At the PBEsol on HSE06 geometries level, an Al–H defect pair (Al_Ge–H_i) in α-quartz GeO2 (charge +1, spin 1/2, about C1 symmetry, nucleus: H with 1 O at 0.99 Å, part of the defect, 3.78 Å from the atom with the most spin) (remark: HSE06, which gave the structure, may spread the hole too far) shows an A_iso(¹H) of -0.24 MHz, an axial component b of the ¹H hyperfine tensor (with A∥ = a + 2b) of 0.94 MHz and a net spin within the atom's Voronoi cell of 0.000 electrons.